TaO₂(OH) (space group Ima2, No. 46) was studied in r2SCAN+D4, where its net magnetic moment μ equals 0.00 μ_B/atom. K2O2 (space group Cmce) was studied in HSE06 hybrid DFT, where its calculated direct gap E_g^dir equals 4.08 eV, its volumetric mass density equals 2.39 g/cm^3 and its decomposition energy ΔE_d (compound minus competing phases) equals -120 meV per atom. Experimentally, K2O2 (Cmce) has a density of 2.4 g/cm³. tungsten trioxide (space group P6mm, No. 183) was studied in r2SCAN meta-GGA, where its ε_∞ equals 5.02, its frequency of the lowest-lying optical mode equals -65 cm-1, its refractive index for light polarised along the slowest principal axis equals 2.35 and its maximum principal value of the tungsten Born effective charge tensor equals 12.76 e. When WO3 (P21/c) is measured, the electronic permittivity is 5 (300 K). Ba₇Hf₆TiO₂₁ (space group R-3, No. 148) (start: r²SCAN) was studied in GW (G₀W₀@r2SCAN), where its calculated energy band gap equals 5.01 eV.